DFT results

1. AlGaLi2O4(010) surface [#12], 4.3 Å slab: HSE06@PBE electron affinity 2.96 eV
2. NbS4Sn, 2D form: hybrid DFT (HSE06) calculated band gap 0.00 eV
3. rock-salt PbSe: rVV10 calculated widest gap near the Fermi level 0.369 eV, calculated gap between filled and empty levels 0.369 eV; vs experiment: band gap = 0.26 eV (halite, 298 K)
4. fcc Ir [Fm-3m], neutral H interstitial, 36-atom cell, from the pure elements: AM05 (remark: doubtful: it includes the strain energy of another functional's geometry) formation energy 0.73 eV
5. HfMo2W2Zr [#44]: optB88-vdW (remark: doubtful: it includes the strain energy of another functional's geometry) formation energy -0.15 eV per atom
6. S4SnTi [#8]: PBE+D3(BJ) formation energy -0.88 eV per atom
7. AlNO4 [I-4], (100) surface, 9.2 Å film: DFT-PBE electron affinity 4.64 eV
8. F3Mg3N [#221], neutral interstitial N (N_i), 28-atom supercell, elemental reference states: DFT-PBEsol formation energy 4.40 eV
9. tetragonal Fe2As [P4/nmm]: DFT-PBE formation energy -0.07 eV per atom
10. GeSi2(001) surface [#12], slab thickness 10.0 Å, H-passivated: DFT-PBEsol ionization energy 4.87 eV
11. Pb4SeSnTe4(11-20) surface [#160], 6.8 Å slab: DFT-PBEsol mean distance to the nearest neighbour 2.893 Å, distance between the film's outermost nuclei 4.560 Å, shortest distance between two atoms 2.557 Å
12. NaAlGe [P4/nmm], (100) surface, 6.2 Å film: DFT-PBEsol density of states within about 0.2 eV of the Fermi level 0.296 states/eV per atom